First-principles data

Formula  Symmetry  System  Theory  Remark  Energy of substitution [eV]
rhombohedral NaAg2BiBr6  R3  substitutional zinc impurity at the sodium site, substituted fraction x = 1/4  HSE06  -  3.2
In7Te10  R32  Bi substituting for In (site 3 of 3), 1 in 14  r2SCAN+rVV10+SOC  doubtful: it includes the strain energy of another functional's geometry  1.3
monoclinic Ga4Al4AsSb7  Cm  substitutional germanium impurity at the aluminum site (site 4 of 4), substituted fraction x = 1/12  PBEsol  doubtful  1.0
rhombohedral AgAl6  R-3m  substitutional lead impurity at the silver site, substituted fraction x = 1/4  PET-OMat-S (machine-learned potential)  -  1.4
Ba5Ag2Sn  Fmmm  Pd substituting for Ag, 1 in 8  r2SCAN  -  -0.7
orthorhombic Mg2ZnS2Se  Cmc21  substitutional gallium impurity at the zinc site, substituted fraction x = 1/8  r2SCAN  -  1.7
cubic Hf4Co7Ge6  Im-3m  substitutional iridium impurity at the cobalt site (6-fold site), substituted fraction x = 1/14  PBEsol  -  -0.6
Ru2Si  Pnma  Fe substituting for Ru (site 2 of 2), 1 in 16  PBEsol  -  0.2